Calculated properties

r2SCAN meta-GGA gives TlPdTeO6 (P-31c) a wavelength (dip in reflectance) of 540 nm and a reflectance (dip in reflectance) of 17 %.
r2SCAN meta-GGA gives RhMg6 (Cmcm) a wavelength (dip in reflectance) of 540 nm and a reflectance (dip in reflectance) of 67 %.
r2SCAN meta-GGA predicts that Cu3Ni2Ti3 (P-62m) has a wavelength (dip in reflectance) of 480 nm and a reflectance (dip in reflectance) of 51 %.
r2SCAN meta-GGA gives MoScB3 (Cmcm) a wavelength (dip in reflectance) of 400 nm and a reflectance (dip in reflectance) of 42 %.
r2SCAN meta-GGA predicts that Sr4Pt3Ga (Pmm2) has a wavelength (dip in reflectance) of 410 nm and a reflectance (dip in reflectance) of 39 %.
r²SCAN+rVV10 gives LaYSb (I4/mmm) a wavelength (dip in reflectance) of 610 nm and a reflectance (dip in reflectance) of 32 %.
r2SCAN meta-GGA predicts that SnGaPt (F-43m) has a wavelength (dip in reflectance) of 560 nm and a reflectance (dip in reflectance) of 48 %.
r2SCAN meta-GGA predicts that AlIrY4 (F-43m) has a wavelength (dip in reflectance) of 650 nm and a reflectance (dip in reflectance) of 44 %.
r2SCAN meta-GGA predicts that Sc6Pd5Ga (Cmmm) has a wavelength (dip in reflectance) of 460 nm and a reflectance (dip in reflectance) of 25 %.
r2SCAN meta-GGA gives Ca3Zn2Si4 (C2/m) a wavelength (dip in reflectance) of 410 nm and a reflectance (dip in reflectance) of 40 %.
r2SCAN meta-GGA predicts that Hf2CP (P63/mmc) has a wavelength (dip in reflectance) of 510 nm and a reflectance (dip in reflectance) of 38 %.
r2SCAN meta-GGA gives ZnNi4Sr2Sb3 (P-4m2) a wavelength (dip in reflectance) of 410 nm and a reflectance (dip in reflectance) of 29 %.
r2SCAN meta-GGA predicts that Co2LaBP (I4mm) has a wavelength (dip in reflectance) of 450 nm and a reflectance (dip in reflectance) of 38 %.
r2SCAN meta-GGA gives Ca2Pd3Sn2 (R3m) a wavelength (dip in reflectance) of 630 nm and a reflectance (dip in reflectance) of 38 %.
r2SCAN meta-GGA predicts that Ir2MoTa (P4/mmm) has a wavelength (dip in reflectance) of 700 nm and a reflectance (dip in reflectance) of 51 %.
r2SCAN meta-GGA gives Rh2SrB2 (I4/mmm) a wavelength (dip in reflectance) of 700 nm and a reflectance (dip in reflectance) of 35 %.
r2SCAN meta-GGA gives In2Pd3Mg (P-3m1) a wavelength (dip in reflectance) of 480 nm and a reflectance (dip in reflectance) of 26 %.
r²SCAN+rVV10 gives MgSb2 (Immm) a wavelength (dip in reflectance) of 520 nm and a reflectance (dip in reflectance) of 62 %.
r2SCAN meta-GGA predicts that Co2La2Cl (P-6m2) has a wavelength (dip in reflectance) of 700 nm and a reflectance (dip in reflectance) of 35 %.
r2SCAN meta-GGA gives Ni9Nb2Mg (P4/mmm) a wavelength (dip in reflectance) of 570 nm and a reflectance (dip in reflectance) of 63 %.
r2SCAN meta-GGA predicts that Ga2Nd (P6/mmm) has a wavelength (dip in reflectance) of 650 nm and a reflectance (dip in reflectance) of 36 %.
r2SCAN meta-GGA predicts that Al3Co4Ti2 (P-3m1) has a wavelength (dip in reflectance) of 740 nm and a reflectance (dip in reflectance) of 45 %.
r2SCAN meta-GGA gives Cu5Pd6Zr (Cmmm) a wavelength (dip in reflectance) of 560 nm and a reflectance (dip in reflectance) of 57 %.
r2SCAN meta-GGA predicts that AlNi3Y2Si4 (P-4m2) has a wavelength (dip in reflectance) of 690 nm and a reflectance (dip in reflectance) of 43 %.
r2SCAN meta-GGA gives Ti4CuS8 (F-43m) a wavelength (dip in reflectance) of 620 nm and a reflectance (dip in reflectance) of 32 %.
r2SCAN meta-GGA predicts that CuTiSc (P4/nmm) has a wavelength (dip in reflectance) of 730 nm and a reflectance (dip in reflectance) of 59 %.
r²SCAN+U predicts that BaPrMn2O6 (P4/mmm) has a wavelength (dip in reflectance) of 500 nm and a reflectance (dip in reflectance) of 6 %.
r2SCAN meta-GGA predicts that Ni2ZrGe2 (P4/nmm) has a wavelength (dip in reflectance) of 520 nm and a reflectance (dip in reflectance) of 47 %.
r2SCAN meta-GGA predicts that Co2Nb2Y (I4/mmm) has a wavelength (dip in reflectance) of 630 nm and a reflectance (dip in reflectance) of 49 %.
r2SCAN meta-GGA predicts that Co2SmB2 (I4/mmm) has a wavelength (dip in reflectance) of 400 nm and a reflectance (dip in reflectance) of 34 %.
r2SCAN meta-GGA predicts that SmCo2Si2 (I4/mmm) has a wavelength (dip in reflectance) of 430 nm and a reflectance (dip in reflectance) of 38 %.
r2SCAN meta-GGA predicts that PdSmSb2 (P4/nmm) has a wavelength (dip in reflectance) of 520 nm and a reflectance (dip in reflectance) of 41 %.